Simulation summary

We ran r2SCAN+rVV10 on Na4Li2CaPdSc2O8 (P-1, No. 2) and found that its mass density is 3.54 g/cc and its E_coh is 4.94 eV atom⁻¹.
We ran AMSET without the carriers' screening of phonons (r2SCAN's bands fitted to HSE06's, with spin-orbit coupling) on CdZnSb3As (P21/c, No. 14) and found that its relative contribution of polar optical phonons to electron scattering in the pure crystal at 600 K is 93 %, its best-to-worst-axis S²σ ratio at 600 K from AMSET, at the electron concentration that maximizes the best-axis S²σ is 26.9, its (S²σ)_max along the best-performing axis (n-type, T = 600 K, AMSET) is 62.9 μW/(cm K²), its σ (AMSET, n_e = 10¹⁹ cm⁻³, T = 600 K) is 271 S/cm and its AMSET carrier mobility at an n-type doping level of 10¹⁹ cm⁻³ and T = 600 K is 169 cm² V⁻¹ s⁻¹.
We ran r2SCAN on BaBi3O4SeBr (P4/nmm) and found that its volume is 21 Å³ per atom.
When Tl2Pd3Te4 (Fddd, No. 70) is calculated with HSE06, the computed energy band gap is 0.1 eV.
We ran r2SCAN on Na2Mo2O7 (Cmce, No. 64) and found that its shear modulus is 27 GPa and its E-modulus is 68 GPa.
When LiAlW2Si3N8 (Pm) is calculated with r2SCAN, the volume is 10 Å³ per atom.
We ran Boltzmann equation in r2SCAN on epsilon-Lu2S3 (temperature: 300) and found that its average lattice thermal conductivity at 300 K from the Boltzmann transport equation with r2SCAN is 6.59 W/mK, its smallest principal value of the lattice thermal conductivity tensor at 300 K calculated with the r²SCAN functional is 6.00 W/mK, its lattice thermal conductivity anisotropy ratio κ_max/κ_min at 300 K (BTE, r2SCAN) is 1.28, its mean phonon Γ/ω at 300 K (r2SCAN BTE) is 1.70 % and its fraction of the phonon thermal conductivity carried by interband tunneling at 300 K (r2SCAN BTE) is 2.00 %.
When Tm5Mg2S8 (I4/mmm) is calculated with r2SCAN, from the optical spectrum, the free-carrier plasma energy is 4.36 eV.